First-principles data

r²SCAN gives Pd2InF8 (C2/m) a smallest first-neighbour distance of indium of 2.064 angstrom and a longest In bond length in the first coordination shell of 2.088 angstrom.
HSE predicts that rubidium hexafluoroantimonate (Fm-3m) has a volume of 26.1 Å^3/atom.
GGA-PBEsol predicts that lithium aluminum diselenide (P-3m1) has a static dielectric constant κ of 16.4.
PET-OMat-S+D3(BJ) (machine-learned potential) predicts that K4Na2AsP (P-6m2) has a ΔH_f of -0.37 eV atom⁻¹.
HSE predicts that Sr2YFeO6 (Fm-3m) (remark: not the ground state; without LO-TO splitting) has a highest-frequency Γ mode without LO–TO splitting of 789 cm⁻¹.
r2SCAN-L gives NbRh2Al3 (P4/mmm) a density of electronic states g(E) within roughly 0.4 eV on either side of the Fermi level of 0.384 states/eV per atom.
r²SCAN gives Ca4PdPtAu2P4 (Imm2) a ΔH_f of -1.11 eV atom⁻¹.
optB88-vdW+U gives Sr4AgAs (P2/m) (on the lattice of Ba4AgAs) a calculated E_gap of 0.00 eV.